Calculated properties

Co1 Ni1 Pd1 Pt1 [P2/m] by MACE-MPA-0 (machine-learned potential) => bulk modulus 201 GPa
C4 Mg1 N8 Zn3 [R-3m] by r2SCAN meta-GGA => bulk modulus 120 GPa
Br5 Cl1 Cs2 Ti1 [I4mm] by DFT (PBEsol) => bulk modulus 12 GPa
La4RhZn3 [Pmm2] by PET-MAD-S 1.6 (machine-learned potential) (remark: doubtful: it relaxed to a cell whose proportions differ from the given one's by over 8%) => bulk modulus 45 GPa